{"formula": "Al₂MoN₄W(112̄0)", "sg": "#156", "case": "6.0 Å film", "xc": "TASK", "ionization energy [eV]": 3.7}
{"formula": "AgNbRb₂S₄", "case": "(010) slab, about 14 Å thick", "xc": "DFT-PBEsol", "ionization energy [eV]": 4.8}
{"formula": "CaClFeO₂(100)", "sg": "#12", "case": "18.7 Å film", "xc": "DFT-HSE06", "remark": "not the ground state", "ionization energy [eV]": 6.9}
{"formula": "CaMgS₂(001)", "sg": "#63", "case": "8.2 Å film", "xc": "DFT-HSE06", "ionization energy [eV]": 5.8}
{"formula": "KO₄Rb₂Tc(100)", "sg": "#82", "case": "15.8 Å film", "xc": "DFT-PBEsol", "ionization energy [eV]": 2.8}
{"formula": "AlAsB₂P₂(100)", "sg": "#5", "case": "5.1 Å film", "xc": "vdW-DF3-opt1", "ionization energy [eV]": 5.2}
{"formula": "In₈S₂Se₅Te", "case": "neutral selenium on the sulfur site (Se_S) (site 2 of 2) in a sheet, 32-atom cell", "xc": "DFT-PBEsol", "remark": "doubtful", "ionization energy [eV]": 5.7}
{"formula": "Cd2HgSSe2", "sg": "I-4m2", "case": "(100) surface, 6.4 Å film", "xc": "DFT-HSE06", "ionization energy [eV]": 6.0}
{"formula": "NbO₅V(010)", "sg": "#11", "case": "7.4 Å film", "xc": "DFT-PBEsol", "ionization energy [eV]": 6.8}
{"formula": "O₄SiTi(100)", "sg": "#113", "case": "10.9 Å film", "xc": "HSE12", "ionization energy [eV]": 9.2}
{"formula": "Br₄HK₅(110)", "sg": "#139", "case": "13.0 Å film", "xc": "DFT-r2SCAN", "ionization energy [eV]": 4.6}
{"formula": "MnO₄Ti(001)", "sg": "#13", "case": "9.7 Å film", "xc": "DFT-r2SCAN", "remark": "not the ground state", "ionization energy [eV]": 6.9}